Calculated properties

| compound | space group | system | theory | remark | result |
|---|---|---|---|---|---|
| L10 AuCu | - | (001) biaxial strain, ε = -1% | PBEsol | doubtful | mean Fermi velocity 10.04 10⁵ m/s; energy relative to the unstrained cell 1.389 meV/atom |
| HfN | P63/mmc | started as P63/mmc | PBEsol | doubtful | mean Fermi velocity 5.122 10⁵ m/s |
| AuGaNBr | R3m | - | rSCAN | doubtful | mean Fermi velocity 2.448 10⁵ m/s |
| MoSiC2 | P3m1 | +3% biaxial (10-10) strain at constant perpendicular cell length | r2SCAN+SOC | - | mean Fermi velocity 3.510 10⁵ m/s; energy relative to the unstrained cell 33.19 meV/atom; mean in-plane stress, positive in tension 14.29 GPa |
| PbSnBi2 | P3m1 | (0001) biaxial strain, ε = -0.75% | MS2 | doubtful | mean Fermi velocity 6.072 10⁵ m/s |
| arsenic | Pm-3m | - | PBEsol+D3 | doubtful | mean Fermi velocity 15.90 10⁵ m/s |
| TiMg | R-3m | - | PBEsol | - | mean Fermi velocity 2.759 10⁵ m/s |
| TiIn | Pm-3m | on the lattice of HfIn | AM05 | doubtful | mean Fermi velocity 2.234 10⁵ m/s |
| HfTiN2 | P-6m2 | - | PBE | doubtful | mean Fermi velocity 4.226 10⁵ m/s |
| NiAs-type scandium monotelluride | - | (0001) biaxial strain, ε = +3% | LDA | doubtful | mean Fermi velocity 3.367 10⁵ m/s |
| NiCu | P-6m2 | - | LDA | - | mean Fermi velocity 3.687 10⁵ m/s; energy relative to the CuPt type structure 16.92 meV/atom |
| AgNiCu2 | P4mm | on the lattice of CoNiCu2 | MS2 | - | mean Fermi velocity 6.425 10⁵ m/s |